Calculated properties

PBEsol ΔSCF on r²SCAN+rVV10 geometries predicts that a surface Ni atom (bonded to 4 Si, and to Si of the adsorbate; level with the adsorbate-free surface's top heavy atom) beside reacted SiF2 (split into FSi (on Ni and Si) and F (on Si)) on bare NiSi(010), in the setting Pnma, whose b is the shortest axis (coverage 0.89 per nm²) (remark: its lab check passed, but had no case like this; the thin slab distorts; the surface is metastable, as it has a lower form; other products may be lower) has a XPS chemical shift of Ni 2p3/2 from the substrate component of -0.38 eV.